Calculated properties

According to optB86b-vdW on r2SCAN geometries, vacancy-assisted Ti migration in hexagonal MoC (P-6m2) (on Mo's site, paired with a vacancy of Mo) (remark: not checked against measurements) has a solute-vacancy binding energy (positive if they attract) of 0.27 eV.

At the r2SCAN level, vacancy-assisted In migration in hexagonal TaN (P-6m2) (on N's site, paired with a vacancy of N) (remark: not checked against measurements; may not be converged with the cell's size; a structure wasn't relaxed in its final electronic state) shows a solute-vacancy binding energy (positive if they attract) of 1.01 eV.

According to r2SCAN, K migration by the vacancy mechanism in ScAl (Pm-3m) (on Sc's site, paired with a vacancy of Sc) (remark: not checked against measurements; may not be converged with the cell's size) has a solute-vacancy binding energy (positive if they attract) of 0.22 eV.

At the r2SCAN level, vacancy-assisted Al migration in hexagonal NbSi₂ (P6₂22) (on Si's site, paired with a vacancy of Si) (remark: not checked against measurements) shows a solute-vacancy binding energy (positive if they attract) of -0.02 eV.

At the r2SCAN level, vacancy-assisted Na migration in tetragonal IrO₂ (P4₂/mnm) (on Ir's site, paired with a vacancy of Ir) (remark: not checked against measurements; a structure wasn't relaxed in its final electronic state) shows a solute-vacancy binding energy (positive if they attract) of 0.05 eV.

At the optB86b-vdW on r2SCAN geometries level, Ir migration by the vacancy mechanism in Ta2AlC (P63/mmc) (on Al's site, paired with a vacancy of Al) (remark: not checked against measurements) shows a solute-vacancy binding energy (positive if they attract) of -0.04 eV.

At the RPBE on r2SCAN geometries level, vacancy-assisted Re migration in cubic AlIr (Pm-3m) (on Al's site, paired with a vacancy of Al) (remark: not checked against measurements) shows a solute-vacancy binding energy (positive if they attract) of 0.14 eV.

At the optB86b-vdW on r2SCAN geometries level, Cu migration by the vacancy mechanism in Ru2Al3 (I4/mmm) (on Al's site, paired with a vacancy of Al) (remark: not checked against measurements) shows a solute-vacancy binding energy (positive if they attract) of -0.02 eV.

According to RPBE on r2SCAN geometries, vacancy-assisted Ir migration in orthorhombic RhSi (Pnma) (starting from Ir on Si's site and a vacancy of Si, whose lowest pair has Ir moved to Rh's site, axes b < a < c) (remark: not checked against measurements; may not be converged with the cell's size; the host rearranges differently round the pair and the lone vacancy) has a solute-vacancy binding energy (positive if they attract) of 0.65 eV.

At the PBEsol on r2SCAN geometries level, vacancy-assisted Zr migration in cubic TiRu (Pm-3m) (on Ti's site, paired with a vacancy of Ti) (remark: not checked against measurements) shows a solute-vacancy binding energy (positive if they attract) of 0.15 eV.

At the PBEsol on r2SCAN geometries level, vacancy-assisted Fe migration in hexagonal TiB₂ (P6/mmm) (on Ti's site, paired with a vacancy of Ti) (remark: not checked against measurements; may not be converged with the cell's size) shows a solute-vacancy binding energy (positive if they attract) of 0.12 eV.

At the optB86b-vdW on r2SCAN geometries level, Ga migration by the vacancy mechanism in Ti2CN (I41/amd) (an ordered alloy, on Ti's site, paired with a vacancy of Ti) (remark: not checked against measurements) shows a solute-vacancy binding energy (positive if they attract) of 0.07 eV.

According to RPBE on r2SCAN geometries, vacancy-assisted Zn migration in cubic AlOs (Pm-3m) (on Os's site, paired with a vacancy of Os) (remark: not checked against measurements) has a solute-vacancy binding energy (positive if they attract) of 0.26 eV.

At the PBEsol on r2SCAN geometries level, vacancy-assisted Ca migration in cubic RuSi (Pm-3m) (on Ru's site, paired with a vacancy of Ru) (remark: not checked against measurements; may not be converged with the cell's size) shows a solute-vacancy binding energy (positive if they attract) of 0.37 eV.

At the r2SCAN level, Rh migration by the vacancy mechanism in TiSi2 (Cmcm) (on Ti's site, paired with a vacancy of Ti, axes a < c < b) (remark: not checked against measurements) shows a solute-vacancy binding energy (positive if they attract) of 0.11 eV.

At the r2SCAN level, vacancy-assisted Sn migration in cubic TiC (Fm-3m) (on C's site, paired with a vacancy of C) (remark: not checked against measurements) shows a solute-vacancy binding energy (positive if they attract) of 0.09 eV.

At the r2SCAN level, vacancy-assisted Ge migration in trigonal Al₃Ni₂ (P-3m1) (on Al's site, paired with a vacancy of Al) (remark: not checked against measurements) shows a solute-vacancy binding energy (positive if they attract) of 0.25 eV.

According to RPBE on r2SCAN geometries, vacancy-assisted Pd migration in tetragonal Al₃Nb (I4/mmm) (on Al's site, paired with a vacancy of Al) (remark: not checked against measurements) has a solute-vacancy binding energy (positive if they attract) of -0.22 eV.

According to r2SCAN, Zn migration by the vacancy mechanism in NbN (P-6m2) (on N's site, paired with a vacancy of N) (remark: not checked against measurements) has a solute-vacancy binding energy (positive if they attract) of 0.60 eV.

At the optB86b-vdW on r2SCAN geometries level, Y migration by the vacancy mechanism in Nb4N3 (I4/mmm) (on Nb's site, paired with a vacancy of Nb) (remark: not checked against measurements) shows a solute-vacancy binding energy (positive if they attract) of 0.06 eV.

According to optB86b-vdW on r2SCAN geometries, vacancy-assisted In migration in cubic AlMo₃ (Pm-3n) (on Mo's site, paired with a vacancy of Mo) (remark: not checked against measurements) has a solute-vacancy binding energy (positive if they attract) of 1.62 eV.

At the PBEsol on r2SCAN geometries level, vacancy-assisted Pd migration in orthorhombic ZrSi₂ (Cmcm) (on Zr's site, paired with a vacancy of Zr, axes c < a < b) (remark: not checked against measurements) shows a solute-vacancy binding energy (positive if they attract) of -0.04 eV.

According to optB86b-vdW on r2SCAN geometries, Rh migration by the vacancy mechanism in NbC (Fm-3m) (on Nb's site, paired with a vacancy of Nb) (remark: not checked against measurements) has a solute-vacancy binding energy (positive if they attract) of 0.22 eV.

According to RPBE on r2SCAN geometries, vacancy-assisted Sb migration in trigonal Ta₂C (P-3m1) (on Ta's site, paired with a vacancy of Ta) (remark: not checked against measurements) has a solute-vacancy binding energy (positive if they attract) of 2.02 eV.